Calculated properties

| Crystal | Symmetry | Theory | Remark | Highest zone-center phonon frequency [cm⁻¹] |
|---|---|---|---|---|
| HgGeSe | P21/m | DFT (PBEsol) | without LO-TO splitting | 169 |
| CoRu2Mn3As3 | Amm2 | DFT (PBEsol) | without LO-TO splitting | 308 |
| Ta2BP | P63/mmc | PET-OMAD-S (machine-learned potential) | without LO-TO splitting | 667 |
| NbMoSi | P-62m | PET-OMat-S (machine-learned potential) | without LO-TO splitting | 444 |
| TiWZr2Te8 | C2/m | rVV10 | without LO-TO splitting | 230 |
| Bi2CaO4 | R-3m | DFT-LDA | without LO-TO splitting | 670 |
| TiRhCoZn | F-43m | PET-OMat-S (machine-learned potential) | without LO-TO splitting | 233 |
| Al3PdSr | I4mm | DFT (PBEsol) | without LO-TO splitting | 312 |
| MnSc6As2 | P-62m | DFT (PBEsol) | without LO-TO splitting | 291 |
| AlCo2Si | Fm-3m | PET-OMat-S (machine-learned potential) | without LO-TO splitting | 352 |
| Pt3CoFe2 | Cmmm | DFT (PBEsol) | without LO-TO splitting | 270 |
| InAg5Sr | I-4m2 | DFT (PBEsol) | without LO-TO splitting | 197 |
| AgBiSTe | P4/nmm | PET-MAD-S 1.6 (machine-learned potential) | without LO-TO splitting | 292 |
| Sb6S2Se2Te5 | C2/m | rVV10 | without LO-TO splitting | 225 |
| CoAu2Zn5 | I4/mmm | PET-OMat-S (machine-learned potential) | without LO-TO splitting | 196 |
| ZrNi2Ge2 | I4/mmm | PET-OMat-S (machine-learned potential) | without LO-TO splitting | 294 |